{"formula": "La1 Mg9 Rh3", "sg": "P1̄, no. 2", "case": "neutral vacant rhodium site (next to 10 Mg), 26-atom cell, from the pure elements", "xc": "rev-vdW-DF2", "remark": "doubtful: it includes the strain energy of another functional's geometry", "defect formation energy [eV]": 1.77}
{"formula": "Cl6 K1 Na2 Y1", "sg": "R3, no. 146", "case": "substitutional tellurium on the chlorine site (site 1 of 2), 1 in 18", "xc": "RS-DDH", "calculated highest occupied to lowest unoccupied eigenvalue gap [eV]": 3.380, "M_tot per cell [μ_B]": 1, "largest single-site spin moment (m_max) [μ_B]": 0.652}